[transition-state theory on HSE06-D3(BJ)//r2SCAN+rVV10] amorphous SiO2 with 4.1 OH per nm², reaction O-H* + MoO2Cl2 → O-MoO2Cl* + HCl at a full inhibitor layer of bis(dimethylamino)dimethylsilane (bound by SiMe2(NMe2)2 + H* → SiC4H12N* + C2H7N; 2.1 per nm²), less one molecule per cell,, 1.45 nm² cell, gas at 10 Pa (remark: not checked against measurements; a higher saddle may lie on the way; an unconfirmed saddle; one patch of a glass that a learned potential made; the reference layer relaxed to a lower form; the slab has a lower form; with estimated vibrations): lg(r_net / s⁻¹) per site, competing pathways excluded, T = 250 °C = -1.5, lg(r_net / s⁻¹) per site, competing pathways excluded, T = 400 °C = -1.4, lg(r_net / s⁻¹) per site, competing pathways excluded, T = 550 °C = -1.2
[rev-vdW-DF2//r2SCAN+rVV10] Si(100)-(2×1) with two H per dimer, one on each dimer atom, reaction Si-H* + MoO2Cl2 → Si-Cl* + MoHO2Cl at a full inhibitor layer of butylphosphonic acid (bound by BuPO3H2 + H* → PC4H10O3* + H2; 5.1 per nm²), in-plane cell area 1.18 nm² (remark: not checked against measurements): reaction energy between isolated reactants and isolated products = 1.27 eV